Calculated properties

Ga<sub>2</sub>LaPdPt(100) in P4/nmm, 8.6-Å-thick slab
functional: mBEEF
work function Φ: 4.02 eV

AlLa<sub>3</sub>MgS<sub>7</sub> in P6<sub>3</sub>, Sb-on-S substitution (Sb<sub>S</sub>) (site 3 of 3), sublattice concentration 1/14
functional: mBEEF
M<sub>tot</sub> per cell: 0.999 Bohr magnetons
highest spin magnetic moment among all atomic sites: 0.263 Bohr magnetons

VW in Imma
functional: PBEsol+DMFT
largest lasting magnetic moment of any d shell in the paramagnetic regime: 0.170 Bohr magnetons
largest instantaneous d-shell magnetic moment: 1.816 Bohr magnetons
quasiparticle mass enhancement: 1.167

FeNiPt<sub>2</sub> in P4/mmm
functional: DFT-HSE06
density of states within about 0.4 eV of the Fermi energy: 0.315 states/eV per atom
electron spin polarization in an energy window around E<sub>F</sub>: -47.05 %
highest spin magnetic moment among all atomic sites: 3.743 Bohr magnetons